Computed values

B4AlP3As2 (space group Imm2); GFN1-xTB (tight binding); lowest q = 0 optical phonon frequency ν_opt (minus sign if imaginary): 80.99 1/cm
tetragonal HgPdLa2Sb2O2 (space group No. 115); MACE-MPA-0 (machine-learned potential); lowest q = 0 optical phonon frequency ν_opt (minus sign if imaginary): 50.49 1/cm
monoclinic C10H6B2F4N4 (space group No. 12), at p = 4 GPa; rVV10; lowest q = 0 optical phonon frequency ν_opt (minus sign if imaginary): 96.20 1/cm
rhombohedral Hg6BeTe7 (space group No. 146); r2SCAN meta-GGA; lowest q = 0 optical phonon frequency ν_opt (minus sign if imaginary): 23.91 1/cm
tetragonal CaBa2N2 (space group No. 139); PET-OMAD-S (machine-learned potential); lowest q = 0 optical phonon frequency ν_opt (minus sign if imaginary): -104.8 1/cm
Hf3Ir4Si4 (space group Immm); SevenNet-l3i5 (machine-learned potential); lowest q = 0 optical phonon frequency ν_opt (minus sign if imaginary): 35.31 1/cm
Ni8Sn3 (space group C2/m); DFT (PBEsol); lowest q = 0 optical phonon frequency ν_opt (minus sign if imaginary): 73.01 1/cm
tetragonal PtRu (space group No. 123), under +3.38% shear between [001] and [100]; vdW-DF-C09; lowest q = 0 optical phonon frequency ν_opt (minus sign if imaginary): 148.0 1/cm
monoclinic C10H8Br2Fe (space group No. 4), at p = 2 GPa; HSE06+D3(BJ); lowest q = 0 optical phonon frequency ν_opt (minus sign if imaginary): 39.51 1/cm
orthorhombic C6H13ClN2 (space group No. 36), at p = 3 GPa; rVV10; lowest q = 0 optical phonon frequency ν_opt (minus sign if imaginary): 81.07 1/cm
trigonal NaKFrP (space group No. 164); PET-MAD-S 1.6 (machine-learned potential); lowest q = 0 optical phonon frequency ν_opt (minus sign if imaginary): 11.80 1/cm
tetragonal Sn2Pd2Y (space group No. 139); PET-MAD-S 1.6 (machine-learned potential); lowest q = 0 optical phonon frequency ν_opt (minus sign if imaginary): 31.32 1/cm
orthorhombic HgCd3S2Te2 (space group No. 25); DFT (PBEsol); lowest q = 0 optical phonon frequency ν_opt (minus sign if imaginary): 18.41 1/cm
Cd4ZnSeTe4 (space group Cm); r2SCAN meta-GGA; lowest q = 0 optical phonon frequency ν_opt (minus sign if imaginary): 32.81 1/cm
trigonal SnGa2Co2 (space group No. 164); HSE12; lowest q = 0 optical phonon frequency ν_opt (minus sign if imaginary): 123.7 1/cm
monoclinic UCs2O2I4 (space group No. 12); DFT (PBEsol); lowest q = 0 optical phonon frequency ν_opt (minus sign if imaginary): 28.03 1/cm
Mg2PtPd3 (space group Cmmm); PET-OMat-S (machine-learned potential); lowest q = 0 optical phonon frequency ν_opt (minus sign if imaginary): 95.10 1/cm
trigonal Pd2PTe3 (space group No. 164); r2SCAN meta-GGA; lowest q = 0 optical phonon frequency ν_opt (minus sign if imaginary): 67.12 1/cm
triclinic C16H12N2O8PtS4 (space group No. 2), at p = 8 GPa; rVV10; lowest q = 0 optical phonon frequency ν_opt (minus sign if imaginary): 78.79 1/cm
LiAlC4N4 (space group P-43m); PET-OMAD-S+D3(BJ) (machine-learned potential); lowest q = 0 optical phonon frequency ν_opt (minus sign if imaginary): 71.14 1/cm
tetragonal Cu3FeZr4 (space group No. 123); EAM (force field); lowest q = 0 optical phonon frequency ν_opt (minus sign if imaginary): 78.45 1/cm
Ba3SrFe2Se9 (space group P3m1); DFT (PBEsol) (remark: not the ground state); lowest q = 0 optical phonon frequency ν_opt (minus sign if imaginary): -63.09 1/cm
tetragonal MnNi3La2Ge4 (space group No. 115); PET-OMat-S (machine-learned potential); lowest q = 0 optical phonon frequency ν_opt (minus sign if imaginary): 74.22 1/cm
hexagonal Hg2U (space group No. 191), under biaxial strain of +2.4% in the (0001) plane; MACE-MPA-0 (machine-learned potential); lowest q = 0 optical phonon frequency ν_opt (minus sign if imaginary): 45.57 1/cm